First-principles data

HSE06@PBE gives an atomically thin sheet of zirconium disulfide (ZrS₂) (+3% in-plane biaxial strain) a valence band maximum below the vacuum level of 7.4 eV.